Computed values

Within optB88-vdW//rev-vdW-DF2, loss of one I atom from adsorbed SiHI₂ to the surface, forming SiHI* and I*, on Si-terminated WSi₂(112) in the tetragonal phase (remark: the same calculation in rev-vdW-DF2 missed its lab check; the path may rise further; only an estimate, as no saddle converged) is found to have a reaction barrier measured from the adsorbed reactant of 0.47 eV.
Within rev-vdW-DF2, CN adsorbed on Al-terminated γ-TiAl(110) is found to have a shortest interfacial C–Al bond, adsorbate C to surface Al of 1.89 Å, a shortest interfacial C–Ti bond, adsorbate C to surface Ti of 2.29 Å, a shortest interfacial N–Al bond, adsorbate N to surface Al of 1.84 Å, a shortest interfacial N–Ti bond, adsorbate N to surface Ti of 2.27 Å and an adsorbate C–N bond length of 1.26 Å.
a single Cu atom adsorbed on the Ir(111) surface at 1/4 ML O coverage was studied in r2SCAN+rVV10 (remark: the added element's arrangement is assumed), where its distance to the closest O atom at the transition state for the easiest surface hop equals 2.11 Å, its hTS of the easiest hop (zero at the clean surface's outermost atom) equals 0.77 Å, its Bader charge at the saddle point of the lowest-barrier hop equals 0.49 e and its adatom spin moment magnitude (Hirshfeld) at the lowest-barrier hopping saddle point equals 0.00 Bohr magnetons.
Within ωB97M-V with measured sublimation enthalpies and rev-vdW-DF2's formation energy of the solid, the reaction 2 Ni(tmeda)Cl2(g) + 4 SiHCl3(g) → Ni2Si(s) + 2 tmeda(g) + 3 SiCl4(g) + 4 HCl(g) (tmeda: tetramethylethylenediamine) (remark: this method missed its lab check) is found to have a reaction enthalpy ΔH at T = 298 K of 0.67 eV.
Within RPBE//r2SCAN+rVV10, the reaction Si2H6(g) + H* → SiH3* + SiH4(g) (exchange with a surface group; the molecule's Si atom gives one of its own H atoms to the leaving group, and takes the surface's) at a surface Si atom on hydrogen-passivated silicon (001) 2×1 surface with one buried Ge atom just under the reaction site (2.36 nm² supercell) (remark: not checked against measurements) is found to have an adsorption energy of the reactant before it reacts (negative values mean binding) of 0.38 eV, a reaction energy after desorption of the gaseous product, relative to the separated reactants of -0.11 eV, a reaction energy ΔE, separated reactants → adsorbed products (before desorption) of 0.08 eV and a desorption energy of the gas-phase product of -0.19 eV.
An O atom (bonded to 2 In and 1 Ga; 3.37 Å from the defect) at interstitial H (charge -1; as a hydroxyl; nearest metals In at 2.4 Å, In at 2.5 Å, Ga at 2.6 Å, Zn at 2.7 Å and Zn at 2.8 Å) in amorphous multicomponent oxide with In, Ga and Zn cations in a mole ratio of 3:1:2 was studied in HSE06 on r2SCAN geometries (remark: such values missed their lab check; a learned potential made the glass; metals trap two of the electrons, and in HSE06 such forms are almost never as stable as charge +1), where its ¹⁷O quadrupole coupling C_Q (eQV_zz/h) equals 4.54 MHz.
The reaction Al* + 3 F* + 3 Ga(NMe2)3(g) → Al vacancy + Al(NMe2)3(g) + 3 GaF(NMe2)2(g) at a top Al atom (originally bonded to 5 F) on 5-fold site of α-AlF₃(011̄2) (1.92 nm² supercell) was studied in HSE06-D3(BJ)//r2SCAN+rVV10 (remark: r2SCAN+rVV10 missed its lab check on which materials etch), where its overall reaction energy per atom removed equals 6.16 eV.
Within ωB97M-V//ωB97X-D3(BJ), the gas-phase dissociation SbCl2(SMe)⁻ → SbCl2 + SMe⁻ (remark: not checked against measurements) is found to have a dissociation energy at 0 K of 2.39 eV.
ZnO (P63mc) at a doping level of 1.2×10²¹ cm⁻³ (2.78% substitution of Zn by Sc) (periodic dopants in charge state q = 0, undoped lattice parameters from r2SCAN, w/o SOC) was studied in HSE06 on r2SCAN geometries (remark: this method missed its lab check), where its band-filling shift of the absorption edge for as many electrons in the rigid bands of the dopant-free host equals 1.320 eV, its electron effective mass from the plasma frequency (undoped host, rigid bands, same n) equals 0.447 m0 and its unscreened intraband plasma energy ħω_p of the dopant-free host with the Fermi level rigidly shifted to the same electron density equals 1.90 eV.
An In atom (bonded to 6 O; 2.63 Å from the defect) at interstitial H (charge +1; as a hydroxyl; nearest metals Ga at 2.4 Å, Ga at 2.5 Å, In at 2.6 Å, In at 2.9 Å and In at 3.1 Å) in a-In-Ga-O (cation ratio In:Ga = 1:2) was studied in LAK on r2SCAN geometries (remark: such values missed their lab check, which had only other elements; a learned potential made the glass), where its C_Q(¹¹⁵In) equals 206 MHz.
Within transition-state theory on optB88-vdW//r2SCAN+rVV10, the reaction Ru(EtCp)(dmpd) → C14H19Ru* + H* (by C-H scission; Ru(EtCp)(dmpd) = (2,4-dimethylpentadienyl)(ethylcyclopentadienyl)ruthenium) at a full inhibitor layer of butanethiol (bound by BuSH → C4H9S* + ½ H2; 5.7 per nm²) on bare Ru(0001) slab (lateral cell area 1.57 nm², under 10 Pa of gas) (remark: not checked against measurements; a surface atom is drawn up, over an unknown barrier; from a constrained structure, not a true saddle; with estimated vibrations) is found to have a kB T² d ln k/dT for the reaction from the adsorbed state at 250 °C of 4.98 eV, a common logarithm of the forward reaction rate coefficient (per second, from the adsorbed state) at 250 °C of -34.0 and a log10 of the probability of reaction per gas-surface collision at 250 °C of -47.3.
LaScO₃ (perovskite) (single-domain P1̄ film, (110) orientation, biaxial strain of 0%, a ≤ b in pseudocubic notation, fixed cell at 0 K) was studied in r2SCAN+rVV10 with PBEsol's Born charges and ε∞ (remark: not checked against measurements), where its minimum principal static relative permittivity equals 28.8, its middle principal value of the diagonalised static permittivity tensor equals 30.0 and its maximum principal static relative permittivity equals 30.9.
An In atom (neighbours O at 2.02, 2.11, 2.13, 2.17 and 2.45 Å; nearest metal In at 3.24 Å; 4.25 Å from the defect) at an O vacancy (charge +1; the missing O was bonded to 2 In and 1 Ga; nearest metals Ga at 1.9 Å, In at 2.2 Å, In at 2.6 Å, In at 3.5 Å and In at 3.7 Å) in amorphous multicomponent oxide with In, Ga and Zn cations in a mole ratio of 3:1:1 was studied in LAK on r2SCAN geometries (remark: not checked against measurements; a learned potential made the glass; it may ionize in a larger cell; the isotropic part lacks core polarization; this form is never the stable one in HSE06), where its A_iso(¹¹⁵In) equals 338 MHz, its principal hyperfine parameter Aii of ¹¹⁵In (smallest in magnitude) equals 331 MHz, its A_mid(¹¹⁵In) (hyperfine principal value of intermediate magnitude) equals 332 MHz and its strongest principal hyperfine coupling to the indium-115 nucleus equals 350 MHz.
Within ωB97X-D3(BJ), gaseous HfCp(OH)3⁺ (doublet, cation of: (cyclopentadienyl)trihydroxohafnium) is found to have a zero point energy (ZPE) of 3.271 eV.
The etch step (*N)2(*NH)Si(OH) + H2O(g) → (*N)2Si(OH)2···*NH2 (H2O adding across the Si-N back bond (to *NH), with a neighbouring group of the surface as the proton's relay) on β-Si₃N₄(0001) with 6.0 × 10¹⁴ OH/cm² and 6.0 × 10¹⁴ NH/cm² (cell area 1.50 nm²) was studied in transition-state theory on HSE06-D3(BJ)//r2SCAN+rVV10 with a CCSD(T) cluster correction (remark: r2SCAN+rVV10 missed its lab check on barriers; the surface is metastable, as it has a lower form), where its decadic logarithm of the barrier-crossing frequency per vacant site in s⁻¹ from the gas at 1 Torr and 25 °C equals -23.2, its decadic logarithm of the barrier-crossing frequency per vacant site in s⁻¹ from the gas at 1 Torr and 250 °C equals -12.8, its decadic logarithm of the barrier-crossing frequency per vacant site in s⁻¹ from the gas at 1 Torr and 600 °C equals -7.2, its decadic logarithm of the barrier-crossing rate constant in s⁻¹ from the adsorbed state at 25 °C equals -20.9, its decadic logarithm of the barrier-crossing rate constant in s⁻¹ from the adsorbed state at 250 °C equals -7.1 and its decadic logarithm of the barrier-crossing rate constant in s⁻¹ from the adsorbed state at 600 °C equals 0.2.
Within r2SCAN+rVV10, a top La atom (originally bonded to 6 O) carrying 3 HCOO (the surface has 3 H on its O atoms) on pristine hexagonal La₂O₃(0001) (1.20 nm² supercell) is found to have a La Bader charge of 2.17 e, a summed ligand Bader charge of -2.50 e, an outward atomic displacement of La of 0.17 Å, a d_min(La–surface) of 2.33 Å and a residual coordination number of the La atom to the surface of 5.
Within r2SCAN, Er-doped wurtzite AlN with Er on 33.3% of cation sites (zero pressure, one Al₃₂Er₁₆N₄₈ SQS) is found to have a basal-plane static dielectric constant at fixed strain of 9.83 and a clamped static relative permittivity along the c axis of 12.87.
AlH2(N(CH3)3) adsorbed on Al/Ir-terminated IrAl(110) was studied in rev-vdW-DF2 (remark: this method missed its lab check; a bond is so stretched that an adsorbate may be little more than its pieces; some starts fell apart, so it may be short-lived), where its ΔE_form (ref. Al(s), CH₄(g), NH₃(g), H₂(g)) equals -0.58 eV.
one He atom on free-standing pristine monolayer 1T-PtSe2 was studied in r2SCAN+rVV10 (remark: bonds of the sheet break open), where its ZPE correction to the energy of the transition state for passing through, relative to the free gas equals 0.092 eV.
The reaction O-H* + O-AlMeCl* → (O)2AlCl* + CH4 (later ligand exchange; following O-H* + AlMe2Cl → O-AlMeCl* + CH4; the grafted Al is bonded to one O and one OH of the surface) on OH-terminated amorphous InGaZnO₄ (6.9 OH/nm²) (1.16 nm² supercell) was studied in RPBE//r2SCAN+rVV10 (remark: not checked against measurements; one patch of a glass that a learned potential made), where its overall reaction energy, products separated equals -0.12 eV, its overall reaction energy to separated products, best site found equals -0.39 eV, its surface reaction energy excluding product desorption equals 0.05 eV and its desorption energy of the gas-phase product equals -0.16 eV.
Within r2SCAN, cubic tungsten (space group Im3̄m) (under [210] uniaxial tensile stress) is found to have a true tensile stress at 1% strain of 4.26 GPa, a true tensile stress at 2.5% strain of 10.2 GPa, a true tensile stress at 5% strain of 18.9 GPa, a true tensile stress at 7.5% strain of 25.8 GPa, a true tensile stress at 10% strain of 30.4 GPa and a true tensile stress at 12.5% strain of 32.4 GPa.
P at the N position in alpha-gallium nitride (charge 0, C3v symmetry, local vibrational mode: the 2nd highest of 2, degenerate, in a phonon gap) was studied in RPBE at r2SCAN's lattice (remark: its lab check passed, but had no case like this), where its harmonic vibrational wavenumber equals 472 cm^-1.
the gas-phase dissociation ZrMeCl⁺ → ZrCl + CH3⁺ was studied in ωB97M-V//ωB97X-D3(BJ) (remark: not checked against measurements; a ground state's spin is unsure), where its dissociation energy at 0 K equals 6.24 eV.
An ordered monolayer of the aminosilane C15H35NSi (O-H* + R-SiMe2(NMe2) → O-SiMe2R* + HNMe2, R = undecyl) on α-SiO₂(0001) (quartz) bearing 9.7 geminal Si-OH groups per nm² (grafting density 1.95 molecules/nm², 2 per simulation cell) was studied in rev-vdW-DF2 (remark: this kind of calculation missed its lab check; such changes were mostly too negative), where its work function change upon coating (vacuum level shift, no band bending) equals -0.89 eV.